Computed values

At the PBEsol level, Fe7Ni in R-3m shows a lattice constant a of 3.961 Å and a lattice constant c of 19.42 Å.
At the optPBE-vdW level, a (110)-oriented surface of Mn2NbZr in P4/mmm (slab thickness = 6.5 Å) shows a work function of 4.4 eV.
According to HSE06, a neutral missing Cu atom (4-fold site) in Ba2Cu3PdSb4 in P-4m2 (30-atom simulation cell, with respect to the elemental phases) (remark: doubtful: it includes the strain energy of another functional's geometry) has a formation energy of 0.6 eV.
According to HSE06, a neutral missing Co atom in CoZn4Zr in Pmma (24-atom simulation cell) has a density of states within about 0.4 eV of the Fermi level of 0.369 states/eV per atom.
According to r2SCAN+SOC, the (11-20) surface of Pt2CuZn in R-3m (6.9 Å film) (remark: doubtful: it includes the strain energy of another functional's geometry) has a surface energy of 1.8 J/m2.
At the r2SCAN+SOC level, a (110)-oriented surface of AgGaMgPt in F-43m (slab thickness = 4.5 Å) (remark: doubtful: it includes the strain energy of another functional's geometry) shows a surface energy of 0.9 J/m2.
According to GAM, a Pd dopant on a Pt site (site 1 of 2) in D024 Pt3Ti in P6_3/mmc (1 out of 24) has a density of states within about 0.4 eV of the Fermi level of 0.513 states/eV per atom.
According to r2SCAN+rVV10, a Rh dopant on a Fe site (site 1 of 2) in 6H-BaFeO3 (1 out of 6) has a density of states within about 0.4 eV of the Fermi level of 0.261 states/eV per atom, a spin polarisation near the Fermi level of -25.31 %, a net spin moment of the cell of 19.02 μB and a largest spin moment on one atom of 3.801 μB.